First-principles data

| compound | symmetry | functional | volume [Å³ per atom] |
|---|---|---|---|
| BaTe2O6 | P312, No. 149 | r²SCAN+rVV10 | 17 |